F on O's site in amorphous InGaZnO4, at an O site originally bonded to Ga at 1.92 Å, Zn at 1.94 Å, Zn at 1.99 Å, Zn at 2.06 Å | HISS (remark: a learned potential made the glass; not checked against measurements; one site in one model) | Fermi level, counted upwards from the conduction band minimum, at which the ion takes two electrons and parts into a neutral O vacancy and a distant ion (charge +1) 0.38 eV